Relaxed structures from a DFT study of the reaction O-Fe(C5H5)* + O3 → O-Fe(C5H5O3)* (oxidant's insertion; following O-H* + FeCp2 → O-Fe(C5H5)* + CpH; the grafted Fe is bonded to one O and one OH of the surface) on α-cristobalite SiO2(101) with 4.9 single silanols per nm²

They can include metastable forms and reference structures, such as a clean host or a free molecule. Learned potentials proposed many of the starting structures, and made any amorphous part.

A slab (C5FeH20O67Si32, net moment 2 μB), relaxed in r2SCAN+rVV10 with the first 40 atoms held:
125
Lattice="12.8567 0 0 -2.0524 12.6918 0 0 0 27.5" pbc="T T F"
H 7.08 2.814 6
H 3.353 5.987 6
H -0.375 9.16 6
H 8.755 12.333 6
H 1.73 0.184 6.474
H 10.859 3.357 6.474
H 7.132 6.53 6.474
H 3.405 9.703 6.474
O 5.86 1.102 7.332
O 2.133 4.275 7.332
O 11.262 7.448 7.332
O 7.535 10.621 7.332
Si 6.589 2.542 7.355
Si 2.862 5.715 7.355
Si -0.866 8.888 7.355
Si 8.264 12.061 7.355
Si 2.254 0.295 7.843
O 9.267 0.518 7.773
Si 11.383 3.467 7.843
O 5.539 3.691 7.773
Si 7.656 6.64 7.843
O 1.812 6.864 7.773
Si 3.929 9.813 7.843
O 10.941 10.037 7.773
O 0 2.816 7.898
O 9.129 5.989 7.898
O 5.402 9.162 7.898
O 1.675 12.335 7.898
Si 5.232 0.017 8.345
O 2.383 1.84 8.29
Si 1.505 3.19 8.345
O 11.512 5.013 8.29
Si 10.634 6.363 8.345
O 7.785 8.186 8.29
Si 6.907 9.536 8.345
O 4.058 11.358 8.29
O 7.806 2.577 8.414
O 4.078 5.75 8.414
O 0.351 8.923 8.414
O 9.481 12.096 8.414
Si 1.655 8.072 8.845
Si 9.101 1.716 8.856
O 10.406 2.67 8.867
Si 5.377 4.89 8.853
O 6.68 5.846 8.865
O 2.958 9.023 8.862
Si 10.778 11.237 8.852
O -0.777 12.193 8.863
O 5.299 0.682 9.805
O 1.476 3.799 9.85
O 10.66 6.976 9.837
O 6.945 10.191 9.817
O 5.169 4.317 10.349
O 10.573 10.645 10.341
O 8.877 1.137 10.352
O 1.492 7.527 10.356
O 1.723 11.685 11.085
Si 4.569 0.397 11.208
O 5.564 8.443 11.191
O 0.045 2.165 11.338
Si 0.863 3.564 11.33
O 9.26 5.271 11.273
Si 10.02 6.704 11.289
Si 6.295 9.887 11.251
O 3.567 1.612 11.529
O 8.976 7.893 11.629
O 5.22 11.04 11.612
O -0.113 4.789 11.74
Si 9.363 1.281 11.892
Si 5.659 4.48 11.884
Si 1.976 7.79 11.876
Si 11.078 10.843 11.869
O 10.829 0.649 12.082
O 7.142 3.882 12.076
O -0.297 10.243 12.069
O 3.442 7.17 12.155
O 9.479 2.833 12.327
O 5.771 6.041 12.293
O 2.093 9.35 12.278
Si 1.228 10.739 12.323
O -1.686 12.405 12.254
O 5.724 0.379 12.351
Si 12.356 1.069 12.408
O 2.053 3.547 12.425
Si 8.682 4.235 12.385
O 11.18 6.753 12.413
Si 5.011 7.455 12.357
O 7.455 9.929 12.377
Si 3.369 2.663 12.75
Si 8.767 9.05 12.744
Si 4.965 12.198 12.706
O 8.312 0.461 12.833
O 4.634 3.675 12.836
Si -0.312 5.975 12.825
O 0.922 7.023 12.827
O 10.052 10.024 12.826
O 1.506 11.544 13.673
O 5.294 8.182 13.796
O 12.425 1.649 13.916
O 8.852 4.923 13.854
H 3.251 0.877 14.064
O 3.13 1.841 14.124
H 6.21 8.123 14.109
O 4.569 11.415 14.13
O 8.382 8.361 14.174
H 0.419 1.939 14.261
H 9.665 4.719 14.328
O -0.489 5.372 14.317
H 5.089 10.612 14.28
H 8.783 7.508 14.372
H 2.932 7.808 14.586
H 0.6 8.687 14.595
H -0.128 5.892 15.048
Fe 2.646 10.836 14.992
C 2.575 8.172 15.546
C 1.106 8.706 15.559
C 3.375 9.307 16.135
C 1.238 10.069 16.179
O 0.402 7.716 16.343
O 2.511 6.99 16.366
H 4.427 9.18 16.36
H 0.367 10.663 16.424
C 2.51 10.191 16.832
O 1.43 7.289 17.265
H 2.771 10.867 17.637

A slab (C5FeH20O67Si32, net moment 2 μB), relaxed in r2SCAN+rVV10 with the first 40 atoms held:
125
Lattice="12.8567 0 0 -2.0524 12.6918 0 0 0 27.5" pbc="T T F"
H 7.08 2.814 6
H 3.353 5.987 6
H -0.375 9.16 6
H 8.755 12.333 6
H 1.73 0.184 6.474
H 10.859 3.357 6.474
H 7.132 6.53 6.474
H 3.405 9.703 6.474
O 5.86 1.102 7.332
O 2.133 4.275 7.332
O 11.262 7.448 7.332
O 7.535 10.621 7.332
Si 6.589 2.542 7.355
Si 2.862 5.715 7.355
Si -0.866 8.888 7.355
Si 8.264 12.061 7.355
Si 2.254 0.295 7.843
O 9.267 0.518 7.773
Si 11.383 3.467 7.843
O 5.539 3.691 7.773
Si 7.656 6.64 7.843
O 1.812 6.864 7.773
Si 3.929 9.813 7.843
O 10.941 10.037 7.773
O 0 2.816 7.898
O 9.129 5.989 7.898
O 5.402 9.162 7.898
O 1.675 12.335 7.898
Si 5.232 0.017 8.345
O 2.383 1.84 8.29
Si 1.505 3.19 8.345
O 11.512 5.013 8.29
Si 10.634 6.363 8.345
O 7.785 8.186 8.29
Si 6.907 9.536 8.345
O 4.058 11.358 8.29
O 7.806 2.577 8.414
O 4.078 5.75 8.414
O 0.351 8.923 8.414
O 9.481 12.096 8.414
Si 9.104 1.719 8.852
O 10.407 2.674 8.865
Si 5.377 4.891 8.858
O 6.68 5.846 8.864
Si 1.651 8.068 8.859
O 2.958 9.017 8.862
Si 10.779 11.238 8.853
O -0.776 12.194 8.863
O 5.275 0.669 9.814
O 1.52 3.819 9.831
O 10.642 6.996 9.828
O 6.935 10.17 9.825
O 10.569 10.665 10.348
O 8.908 1.142 10.351
O 5.18 4.333 10.363
O 1.457 7.539 10.375
Si 4.553 0.396 11.224
O 0.02 2.187 11.248
O 5.482 8.49 11.241
O 1.737 11.667 11.156
Si 0.842 3.584 11.273
O 9.17 5.345 11.253
Si 9.964 6.759 11.268
Si 6.257 9.911 11.257
O 3.536 1.609 11.531
O -0.144 4.818 11.607
O 8.952 7.975 11.6
O 5.22 11.116 11.567
Si 9.368 1.353 11.89
Si 5.62 4.518 11.913
Si 1.903 7.767 11.92
Si 11.057 10.878 11.879
O -0.329 10.275 12.105
O 10.834 0.747 12.158
O 7.101 3.934 12.166
O 3.374 7.15 12.173
O -1.696 12.448 12.25
O 9.464 2.916 12.273
O 5.71 6.079 12.325
O 2.02 9.318 12.341
O 5.716 0.428 12.363
Si 12.383 1.131 12.382
O 1.994 3.561 12.411
Si 8.65 4.306 12.393
O 11.121 6.778 12.397
Si 4.927 7.487 12.399
O 7.403 9.962 12.397
Si 1.204 10.728 12.394
Si 3.316 2.677 12.731
Si 8.731 9.1 12.747
Si 4.983 12.259 12.678
O 8.308 0.545 12.823
O 4.575 3.692 12.835
Si -0.4 5.937 12.753
O 0.85 6.956 12.849
O 10.001 10.095 12.831
O 1.441 11.545 13.74
O -0.245 1.802 13.85
O 5.179 8.218 13.842
O 8.891 4.983 13.855
H 3.149 0.888 14.052
O 3.028 1.853 14.106
O 4.624 11.482 14.102
H 0.655 1.745 14.197
H 9.797 4.941 14.191
O -0.75 5.214 14.17
H 6.079 8.137 14.188
O 8.372 8.388 14.167
H 5.032 10.612 14.229
H -0.339 4.364 14.358
H 8.787 7.544 14.368
Fe 2.741 11.575 15.097
H 2.227 8.922 16.592
H 0.268 10.461 16.569
H 3.18 0.331 16.725
C 1.717 12.113 16.717
H 4.52 10.355 16.823
C 3.501 10.722 16.772
C 3.138 12.087 16.936
H 5.847 0.235 17.121
C 2.349 9.835 17.176
C 1.119 10.804 17.159
O 2.414 9.399 18.54
O 0.662 10.78 18.52
O 1.883 10.54 19.242

A slab (C5FeH20O67Si32, net moment 2 μB), relaxed in r2SCAN+rVV10 with the first 40 atoms held:
125
Lattice="12.8567 0 0 -2.0524 12.6918 0 0 0 27.5" pbc="T T F"
H 7.08 2.814 6
H 3.353 5.987 6
H -0.375 9.16 6
H 8.755 12.333 6
H 1.73 0.184 6.474
H 10.859 3.357 6.474
H 7.132 6.53 6.474
H 3.405 9.703 6.474
O 5.86 1.102 7.332
O 2.133 4.275 7.332
O 11.262 7.448 7.332
O 7.535 10.621 7.332
Si 6.589 2.542 7.355
Si 2.862 5.715 7.355
Si -0.866 8.888 7.355
Si 8.264 12.061 7.355
Si 2.254 0.294 7.843
O 9.266 0.518 7.774
Si 11.383 3.467 7.843
O 5.539 3.691 7.774
Si 7.656 6.64 7.843
O 1.812 6.864 7.774
Si 3.929 9.813 7.843
O 10.942 10.037 7.774
O 0 2.816 7.898
O 9.129 5.989 7.898
O 5.402 9.162 7.898
O 1.675 12.335 7.898
Si 5.232 0.017 8.345
O 2.383 1.84 8.29
Si 1.505 3.19 8.345
O 11.512 5.013 8.29
Si 10.634 6.363 8.345
O 7.785 8.186 8.29
Si 6.907 9.536 8.345
O 4.058 11.358 8.29
O 7.806 2.577 8.414
O 4.078 5.75 8.414
O 0.351 8.923 8.414
O 9.48 12.096 8.414
Si 1.655 8.073 8.846
Si 9.1 1.716 8.857
O 10.406 2.669 8.867
Si 5.377 4.89 8.854
O 6.68 5.846 8.865
O 2.958 9.022 8.862
Si 10.778 11.237 8.853
O -0.777 12.193 8.863
O 5.3 0.683 9.805
O 1.476 3.8 9.85
O 10.659 6.976 9.837
O 6.946 10.192 9.816
O 5.168 4.317 10.349
O 10.573 10.646 10.342
O 8.877 1.137 10.353
O 1.492 7.528 10.356
O 1.724 11.685 11.083
Si 4.57 0.397 11.207
O 5.566 8.443 11.191
O 0.044 2.166 11.337
Si 0.863 3.564 11.33
O 9.261 5.271 11.275
Si 10.021 6.704 11.29
Si 6.296 9.888 11.251
O 3.568 1.612 11.529
O 8.977 7.894 11.63
O 5.22 11.039 11.612
O -0.112 4.79 11.74
Si 9.362 1.28 11.892
Si 5.659 4.481 11.884
Si 1.976 7.791 11.876
Si 11.078 10.844 11.869
O 10.829 0.649 12.082
O 7.142 3.882 12.076
O -0.296 10.245 12.071
O 3.442 7.172 12.155
O 9.479 2.832 12.327
O 5.771 6.041 12.294
O 2.093 9.351 12.279
Si 1.229 10.741 12.323
O -1.686 12.406 12.255
O 5.725 0.38 12.35
Si 12.356 1.07 12.408
O 2.052 3.546 12.425
Si 8.682 4.234 12.386
O 11.18 6.754 12.413
Si 5.012 7.456 12.357
O 7.456 9.93 12.376
Si 3.369 2.663 12.75
Si 8.767 9.051 12.744
Si 4.965 12.197 12.706
O 8.312 0.459 12.834
O 4.634 3.676 12.837
Si -0.311 5.975 12.825
O 0.922 7.024 12.827
O 10.053 10.025 12.827
O 1.509 11.549 13.67
O 5.294 8.184 13.796
O 12.424 1.65 13.915
O 8.851 4.921 13.856
H 3.253 0.877 14.064
O 3.13 1.84 14.124
H 6.21 8.125 14.109
O 4.564 11.413 14.129
O 8.382 8.364 14.174
H 0.417 1.939 14.262
H 9.663 4.714 14.331
O -0.487 5.372 14.317
H 5.084 10.609 14.281
H 8.785 7.512 14.375
H 2.937 7.808 14.592
H 0.604 8.681 14.59
H -0.128 5.895 15.048
Fe 2.645 10.835 14.989
C 2.577 8.173 15.55
C 1.107 8.703 15.557
C 3.373 9.311 16.139
C 1.234 10.068 16.173
O 0.402 7.714 16.34
O 2.513 6.993 16.373
H 4.424 9.187 16.369
H 0.36 10.661 16.414
C 2.503 10.195 16.831
O 1.427 7.291 17.267
H 2.759 10.872 17.636
